{"formula": "NaLi3F4", "sg": "Pm-3m", "xc": "HSE06+D3(BJ)", "computed VBM–CBM gap [eV]": 10.19}